r²SCAN run on NiHf2P(10-1) slab (No. 11), NSP calculation finished: surface energy = 1.90 J/m2
r²SCAN run on Al4ThC4(120) slab (No. 87) finished: surface energy = 1.64 J/m2
r²SCAN run on Rh2O3(II)-type Al2O3(211) slab finished: surface energy = 1.84 J/m2 [measured: Al2O3 (phase not stated): mean surface energy 0.905 J/m² (polycrystal)]
r²SCAN run on orthorhombic BaSi2 (Pnma), (010) surface finished: surface energy = 0.54 J/m2
r²SCAN+rVV10 run on AgGaSe2O8(0001) slab (No. 148) finished: surface energy = 0.35 J/m2
r²SCAN+rVV10 run on Sn2Te3(0001) slab (No. 166) finished: surface energy = 0.18 J/m2
r²SCAN run on Ga7Ni2Y2Ge(101) slab (No. 107), NSP calculation finished: surface energy = 1.17 J/m2
r²SCAN+rVV10 run on SrSi7N10(100) slab (No. 7) (remark: may be polar) finished: surface energy = 2.48 J/m2
r²SCAN run on Re2Ti(001) slab (No. 139) finished: surface energy = 3.55 J/m2
r²SCAN run on Cd5Au2Ca(121) slab (No. 71) finished: surface energy = 0.67 J/m2
r²SCAN run on Ba2O5S(20-1) slab (No. 12) finished: surface energy = 0.34 J/m2
r²SCAN run on AlFeSm3S7(10-10) slab (No. 173) finished: surface energy = 0.64 J/m2